Simulation summary

amorphous InGaZnO$_4$, O atom (bonded to 2 In and 1 Ga; 3.77 Å from the defect) at an O vacancy holding one H (charge +1; as H on metal; the missing O was bonded to 1 In, 1 Ga and 1 Zn; nearest metals Ga at 2.0 Å, In at 2.3 Å, Zn at 2.5 Å, Ga at 2.8 Å and Ga at 3.2 Å)
functional: HSE06 on r2SCAN geometries
remark: such values missed their lab check; a learned potential made the glass; the sign means little, as η is near 1
¹⁷O quadrupolar coupling constant C_Q: -4.89 MHz